Calculated properties

Task: estimate the r²SCAN+rVV10 result for a C atom (bonded to 2 F, and to 2 Mo of the surface) of intact adsorbed CF2 on Mo(110) slab with a p(2×1) array of O adatoms in threefold-coordinated hollows (½ monolayer) (coverage 0.89 per nm²).
Answer: minimum bond distance r_min(C–F) 1.34 Å, maximum C–F bond length 1.44 Å, closest C–Mo contact distance to the surface 2.11 Å, longest C–Mo(surf) bond length 2.15 Å and height above the topmost non-hydrogen atom of the adsorbate-free surface 0.5 Å